Calculated properties

* GaAlPSb (I212121, orthorhombic): HLE17 electron band mass 0.12 mₑ
* AgMg2GaS4 (I-42m, tetragonal): r2SCAN+D4 electron band mass 0.24 mₑ
* CsPbBiI6 (P312): TASK (remark: doubtful) electron band mass 2.79 mₑ
* Pb6Se3TeS2 (C2/m): mBJ electron band mass 0.19 mₑ
* Mg2SnGeO6 (C2/m, monoclinic): r2SCAN+D3(BJ) electron band mass 0.30 mₑ
* ordered Mg0.5Zn0.5Se (I-42d, tetragonal): DFT (LDA) electron band mass 0.14 mₑ
* CaAlGeH (P3m1, trigonal): TASK electron band mass 0.32 mₑ
* RbAgTiF6 (P312, trigonal): AM05 (remark: doubtful) electron band mass 5.69 mₑ
* Mo3S5Se (P3m1, trigonal): r2SCAN+D3(BJ) electron band mass 0.63 mₑ
* KRbSrCd2S4 (Cm, monoclinic): r2SCAN+D3(BJ)-ATM electron band mass 0.30 mₑ
* Mn2CdHgS3Se (Pm, monoclinic): DFT (r2SCAN) (remark: not the ground state) electron band mass 0.10 mₑ
* CsAuPbTe2 (Cmme): optB88-vdW electron band mass 0.43 mₑ